Simulation summary

| Formula | Case | Theory | Remark | Result |
|---|---|---|---|---|
| the reaction WOF4(g) + 2 H2O(g) → W(s) + 3/2 O2(g) + 4 HF(g) | - | CCSD(T) with measured sublimation enthalpies | - | reaction enthalpy at 298 K 9.02 eV |
| Ta segregated to a substitutional site at the Σ5 (210)[001] STGB in fcc Cu | boundary area 0.14 nm² per tantalum atom, laterally clamped tension normal to the boundary at 0 K, bicrystal with 30 sites, least width 3.6 Å, boundary spacing 12 Å, clean bicrystal length as gauge length, tension counted positive | r²SCAN | not fully relaxed | normal component of stress at 29.25% extension 15.1 GPa; normal component of stress at 30% extension 14.8 GPa |
| short-circuited bottom SrRuO$_{3}$(001) (SrO-terminated) / tetragonal P4mm PbTiO$_{3}$(001) / top Pd(001) capacitor | TiO$_{2}$-ended film 17 cation planes thick, cubic perovskite SrRuO$_{3}$ and fcc Pd in-plane matched to the film, abrupt single-domain, polarization pointing down | TASK on r2SCAN+rVV10 geometries | not checked against measurements; carriers spilled into the film in r2SCAN+rVV10, so barriers and fields reflect a pinned band edge, not the interface | electric field across the film thickness (negative when opposing the polarisation) -4.8 MV/cm |
| reaction Rh(C2H4)2(acac)* → Rh(C2H4)(acac)* + C2H4* on Rh(111) precovered with 5.7 NH per nm² | 1.57 nm² cell, acac: acetylacetonate | RPBE//rev-vdW-DF2 | the barrier may be far too high, as the path may not begin at the reactant's lowest pose; DFT didn't follow the whole path; the reactant is unbound in this method, so this means little | activation energy from the adsorbed reactant 2.79 eV |
| a-InZnO (In:Zn = 2:1) | O atom (bonded to 4 In; 2.78 Å from the defect) at an O vacancy (charge 0; the missing O was bonded to 3 In and 1 Zn; nearest metals In at 1.6 Å, In at 2.1 Å, In at 2.4 Å, Zn at 2.7 Å and In at 3.7 Å) | r²SCAN | such values missed their lab check; a learned potential made the glass; it may ionize in a larger cell | NQCC C_Q for ¹⁷O 3.08 MHz; electric field gradient asymmetry parameter 0.56 |
| interstitial F at the coincidence interface of RuAl(110) with Ti(0001) | one solute atom per 1.26 nm², matched at 10:18 surface cells, rotated by 5.3°, Ti strained by -2.2% and -4.2% | r²SCAN | this method missed its lab check; an idealized interface, with no sites tried inside the Ti; a lower, rearranged form isn't counted; the conductor would break within itself first | change in Griffith work of interfacial separation per solute atom (Rice-Wang, negative if embrittling), solute on the titanium fracture surface -2.37 eV; solute-induced change in work of separation, with the solute on the Ti side after fracture -0.30 J m-2 |
| zinc-blende Ge$_{0.5}$Si$_{0.5}$ | Rh$_{Si}$ center, ordered model, charge q = 0, spin moment 1 μ$_{B}$ | PBEsol | rough, as its electronic state depends on the k-points | minimum principal value of the onsite force-constant tensor Φ$_{ii}$ of the rhodium atom 13.3 eV/Å²; intermediate principal on-site spring constant k$_{mid}$ of rhodium 13.3 eV/Å²; maximum principal value of the onsite force-constant tensor Φ$_{ii}$ of the rhodium atom 15.2 eV/Å² |
| Si DB backed by three Si atoms near the Si(001)/SiO$_{2}$ interface, interface model 3 | 0.8 Å into the Si from interface 2, total charge 0, reaction: Si• + NH3 → Si-NH2 + H | r2SCAN+rVV10 + transition-state theory with a kT/h prefactor | one path at one site in one model; the bonds that change differ from those named; the released atom ends up bonded, not free; the products have a lower arrangement; not checked against measurements | log10(k$_{reverse}$ [s⁻¹]) at 125 °C, incl. ZPE 4.6; log10(k$_{reverse}$ [s⁻¹]) at 400 °C, incl. ZPE 8.2 |